DFT results

At the r²SCAN+rVV10//rev-vdW-DF2 level, the reaction Ni(dmap)2* → Ni(dmap)* + dmap* on Al-terminated NiAl(100) (dmap: 1-dimethylamino-2-propoxide) (remark: the same calculation in rev-vdW-DF2 missed its lab check; a bond is so stretched that an adsorbate may be little more than its pieces) shows an activation barrier from the adsorbed reactant of 0.26 eV.

At the optB88-vdW//rev-vdW-DF2 level, CHCCHC* → CCHCC* + H* on Ir(100) (remark: the same calculation in rev-vdW-DF2 missed its lab check) shows an activation barrier from the adsorbed reactant of 1.09 eV.

At the optB88-vdW//rev-vdW-DF2 level, the reaction CH3CH2I* → CH3CHI* + H* on Rh(111) precovered with 5.0 I per nm² (1.01 nm² cell) (remark: the same calculation in rev-vdW-DF2 missed its lab check on clean surfaces' barriers) shows an activation barrier from the adsorbed reactant of 1.10 eV, a reverse activation barrier from the separately adsorbed products of 0.75 eV and an energy of the transition state relative to the gas-phase reactant of 0.48 eV.

At the r²SCAN+rVV10//rev-vdW-DF2 level, the reaction Ru(hfac)2(CO)2* → Ru(hfac)(CO)2* + hfac* on Ru(0001) precovered with 0.6 hfac per nm² (1.59 nm² cell, hfac: hexafluoroacetylacetonate) (remark: the same calculation in rev-vdW-DF2 missed its lab check on clean surfaces' barriers; an adsorbed state may be short-lived; DFT didn't follow the whole path) shows an activation barrier from the adsorbed reactant of 1.34 eV.

According to rev-vdW-DF2, HCHO(a) → HCO(a) + H(a) on the Mo(110) surface with a preadsorbed fluorine density of 10.7 atoms/nm² (1.12 nm² cell) (remark: this method missed its lab check on clean surfaces' barriers; the layer rearranges into a higher form than its reference, and a lower one may exist; the layer has a lower arrangement that the search missed) has an activation barrier from the adsorbed reactant of 0.45 eV and a reverse activation barrier from the separately adsorbed products of 0.92 eV.

According to optB88-vdW//rev-vdW-DF2, dissociation of adsorbed Al(dmap)I2 into adsorbed AlI₂ and adsorbed dmap on Al-terminated Ni₂Al₃(101̄1) (dmap: 1-dimethylamino-2-propoxide) (remark: the same calculation in rev-vdW-DF2 missed its lab check; the barrier may be far too high, as the path may not begin at the reactant's lowest pose; DFT didn't follow the whole path; further bonds break past the saddle) has an activation barrier from the adsorbed reactant of 0.71 eV and an energy of the transition state relative to the gas-phase reactant of -1.47 eV.

At the rev-vdW-DF2 level, the reaction Ru(dmbd)(CO)3* → Ru(dmbd)(CO)2* + CO* on Al-terminated RuAl(100) precovered with 6.2 CH3 per nm² (1.61 nm² cell, dmbd: 2,3-dimethylbutadiene) (remark: this method missed its lab check on clean surfaces' barriers; the barrier may be too high, as the path starts above the reactants' lowest state; a lower path may have been missed; DFT didn't follow the whole path) shows an activation barrier from the adsorbed reactant of 1.28 eV and an energy of the transition state relative to the gas-phase reactant of 0.64 eV.

At the r²SCAN+rVV10//rev-vdW-DF2 level, cyclo[C(CCH₃)CHCHCHCH]* → cyclo[C(CCH₂)CHCHCHCH]* + H* on Co/Si-terminated CoSi₂(110) (remark: the same calculation in rev-vdW-DF2 missed its lab check; the surface itself rearranges) shows an activation barrier from the adsorbed reactant of 0.79 eV.

At the rev-vdW-DF2 level, the reaction Al(iPr-amd)Cl2* → Al(iPr-amd)Cl* + Cl* on Al/Cu-terminated θ-CuAl2(101) (iPr-amd: N,N'-diisopropylacetamidinate) (remark: this method missed its lab check) shows an activation barrier from the adsorbed reactant of 0.10 eV and an energy of the transition state relative to the gas-phase reactant of -1.03 eV.